At the PBEsol+U+V level, VAsO4 (Pnma) (element: V) shows a mean linear-response U of 6.31 eV, an average intersite interaction V with the ligands from linear-response theory of 1.19 eV and a d-orbital contribution to the valence band maximum from PBEsol+U+V of 37 %.

At the PBEsol+U+V level, CuCo2O4 (I41/amd) (element: Co) shows a mean linear-response U of 8.46 eV, an average intersite interaction V with the ligands from linear-response theory of 1.08 eV and a d-orbital contribution to the valence band maximum from PBEsol+U+V of 12 %.

At the PBEsol+U+V level, MnNbO4 (I4_1md) (element: Mn) shows a mean linear-response U of 7.52 eV, an average intersite interaction V with the ligands from linear-response theory of 1.32 eV and a d-orbital contribution to the valence band maximum from PBEsol+U+V of 28 %.

At the PBEsol+U+V level, Fe2O(PO4) (C2/c) (element: Fe) shows a mean linear-response U of 6.89 eV, an average intersite interaction V with the ligands from linear-response theory of 1.12 eV and a d-orbital contribution to the valence band maximum from PBEsol+U+V of 30 %.

According to PBEsol+U+V, LiCuMn3Te4 (Pna21) (element: Mn) has a mean linear-response U of 5.27 eV, an average intersite interaction V with the ligands from linear-response theory of 0.14 eV and a d-orbital contribution to the valence band maximum from PBEsol+U+V of 18 %.